rhombohedral Cd3 Mg1 O8 Pb2 (#166)
functional: PBE+D3(BJ)
remark: doubtful: it includes the strain energy of another functional's geometry
energy of mixing ΔE_mix (reference states: Cd2PbO4 and Mg2PbO4, both in space group Fd-3m): 24.14 meV atom⁻¹